DFT results

bixbyite yttrium oxide, Si–Si complex (Si_{Y}–Si_{Y}), defect charge +2, Y site with CN = 6, host d(Y–O) = 2.25–2.33 Å by r²SCAN (remark: such values missed their lab check, which had only other elements) → initial-state Y 3d BE shift vs. pristine bulk (one atom, 3.0 Å from defect center) 0.65 eV, initial-state Y 3d core-level binding-energy shift relative to the perfect crystal (single atom 3.1 Å from the defect center, lower value of the 2 inequivalent sites at that distance) 0.91 eV, initial-state Y 3d core-level binding energy shift relative to the pristine crystal for an atom 3.1 Å from the defect center (higher value of 2 inequivalent site types at that distance) 1.00 eV, initial-state Y 3d BE shift vs. pristine bulk (one atom, 3.2 Å from defect center) 1.09 eV, initial-state Y 3d BE shift vs. pristine bulk (one atom, 4.7 Å from defect center) 0.31 eV, initial-state Y 3d BE shift vs. pristine bulk (one atom, 5.5 Å from defect center) 0.15 eV